Calculated properties

IrTi3Si4 (Pm), silver at the iridium position, 1 out of 4
functional: LDA
density of states N(E) averaged over approximately E_F ± 0.4 eV: 0.553 states/eV per atom

WSiC2 (P3m1), neutral antisite silicon on the tungsten sublattice (site 2 of 2), -0.5% biaxial strain in the (0001) plane of the ordered structure, 32-atom supercell
functional: PBEsol
density of states N(E) averaged over approximately E_F ± 0.4 eV: 0.283 states/eV per atom

HfW2NbO8 (P2/m)
functional: r²SCAN
density of states N(E) averaged over approximately E_F ± 0.4 eV: 0.419 states/eV per atom

FeMgO2 (R-3m), neutral native oxygen interstitial, periodic cell with 28 atoms
functional: PBE
density of states N(E) averaged over approximately E_F ± 0.4 eV: 0.328 states/eV per atom
spin polarisation near the Fermi level: -76.46 %
total spin magnetic moment of the cell: 30 μB
maximum local spin moment: 3.674 μB

MoTiS3Te (P3m1)
functional: r²SCAN
density of states N(E) averaged over approximately E_F ± 0.4 eV: 0.322 states/eV per atom
maximum local spin moment: 0.138 μB

TaC (P6_3mc)
functional: PBEsol
density of states N(E) averaged over approximately E_F ± 0.4 eV: 0.364 states/eV per atom

Al10Ni3Rh2 (P4/mmm), neutral antisite nickel on the aluminum sublattice (next to 6 Al and 4 Ni), periodic cell with 30 atoms
functional: PW91
density of states N(E) averaged over approximately E_F ± 0.4 eV: 0.447 states/eV per atom

VHf2WO8 (C222)
functional: PBEsol
density of states N(E) averaged over approximately E_F ± 0.4 eV: 0.454 states/eV per atom
spin polarisation near the Fermi level: 76.09 %
maximum local spin moment: 1.990 μB

α-ThSi2-type LaSi2 (I4_1/amd), strontium at the lanthanum position, 1 out of 10
functional: r²SCAN
density of states N(E) averaged over approximately E_F ± 0.4 eV: 0.411 states/eV per atom

NbTaC2 (P4/mmm), neutral antisite niobium on the tantalum sublattice, periodic cell with 32 atoms
functional: PBE
density of states N(E) averaged over approximately E_F ± 0.4 eV: 0.339 states/eV per atom

Cu6Ca2P5 (I4/mmm), tellurium at the phosphorus position (site 1 of 3), 10% Te doping
functional: PBEsol
density of states N(E) averaged over approximately E_F ± 0.4 eV: 0.308 states/eV per atom

ZrTaC2 (R-3m), neutral Zr-on-Ta antisite, 28-atom cell
functional: optB86b-vdW
density of states N(E) averaged over approximately E_F ± 0.4 eV: 0.272 states/eV per atom

Ti5CN4 (R-3m), zirconium at the titanium position (site 1 of 3), 20% Zr doping
functional: LDA
density of states N(E) averaged over approximately E_F ± 0.4 eV: 0.344 states/eV per atom

Rb2CrF6 (Fm-3m)
functional: PBEsol
remark: doubtful
density of states N(E) averaged over approximately E_F ± 0.4 eV: 0.425 states/eV per atom
spin polarisation near the Fermi level: 100 %

TaAgS3 (Cmcm), neutral copper interstitial, periodic cell with 30 atoms
functional: PBE
remark: doubtful
density of states N(E) averaged over approximately E_F ± 0.4 eV: 0.128 states/eV per atom

IrMo3 (P4_2/mmc), (001) biaxial strain, ε_∥ = -1.2%
functional: r²SCAN
density of states N(E) averaged over approximately E_F ± 0.4 eV: 1.019 states/eV per atom

B2 RuZr (Pm-3m), tungsten at the zirconium position, 1 out of 16
functional: PBEsol
density of states N(E) averaged over approximately E_F ± 0.4 eV: 0.471 states/eV per atom

MnCoAlSi (F-43m)
functional: r²SCAN
remark: doubtful
density of states N(E) averaged over approximately E_F ± 0.4 eV: 0.595 states/eV per atom

In4Te3 (R-3m), neutral oxygen interstitial, periodic cell with 28 atoms
functional: r²SCAN
density of states N(E) averaged over approximately E_F ± 0.4 eV: 0.390 states/eV per atom

VNbO4 (I41md), W substituting for Nb, 16.7% W
functional: r²SCAN
density of states N(E) averaged over approximately E_F ± 0.4 eV: 0.215 states/eV per atom
spin polarisation near the Fermi level: 92.93 %
total spin magnetic moment of the cell: 13 μB
maximum local spin moment: 1.599 μB

Mg6GaSb (Pmm2), neutral Sb vacancy, 32-atom cell
functional: PBEsol
density of states N(E) averaged over approximately E_F ± 0.4 eV: 0.432 states/eV per atom

MoNb2TaAs8 (Cm), aluminum at the arsenic position (next to 3 Nb and 2 Ta), 12.5% Al doping
functional: PBE
density of states N(E) averaged over approximately E_F ± 0.4 eV: 0.375 states/eV per atom

Th4AsP3 (Im-3m), tin at the arsenic position, 1 out of 4
functional: AM05
density of states N(E) averaged over approximately E_F ± 0.4 eV: 0.746 states/eV per atom

AlLa6Mg (P4/mmm), lead at the magnesium position, 1 out of 4
functional: PBEsol
density of states N(E) averaged over approximately E_F ± 0.4 eV: 1.250 states/eV per atom

Hf4CN3 (Cmmm)
functional: rev-vdW-DF2
remark: doubtful
density of states N(E) averaged over approximately E_F ± 0.4 eV: 0.242 states/eV per atom

MoTaS2Te2 (P-6m2), neutral native molybdenum interstitial, periodic cell with 24 atoms
functional: LDA
density of states N(E) averaged over approximately E_F ± 0.4 eV: 0.577 states/eV per atom

4H-Ag (P63/mmc)
functional: SCC-DFTB (tight binding)
density of states N(E) averaged over approximately E_F ± 0.4 eV: 0.327 states/eV per atom

hexagonal antiperovskite Ba3LiN, aluminum at the lithium position, 1 out of 6
functional: r²SCAN
density of states N(E) averaged over approximately E_F ± 0.4 eV: 0.722 states/eV per atom

CoReP (Pnma)
functional: WC
density of states N(E) averaged over approximately E_F ± 0.4 eV: 0.815 states/eV per atom

PdTeSe (P3m1), neutral antisite tellurium on the palladium sublattice, periodic cell with 27 atoms
functional: PBEsol
density of states N(E) averaged over approximately E_F ± 0.4 eV: 0.422 states/eV per atom

AgO (P4_2/mmc)
functional: PBEsol
density of states N(E) averaged over approximately E_F ± 0.4 eV: 0.482 states/eV per atom

RuTaN (P4/nmm), neutral nitrogen-site vacancy, periodic cell with 24 atoms
functional: PBE
density of states N(E) averaged over approximately E_F ± 0.4 eV: 0.675 states/eV per atom